PBEsol ΔSCF on r²SCAN geometries run on 4H-SiC (P63mc), Sc on Si's site next to interstitial H, 4H polytype, charge -2, on the Si site with 4 C at 1.88 to 1.89 Å, atom: Sc with 1 H at 1.84 Å and 4 C at 2.12 to 2.16 Å, part of the defect (remark: such values missed their lab check, which had only other elements) finished: ΔEB(Sc 2p) relative to Sc_Si (q = -1) = -0.59 eV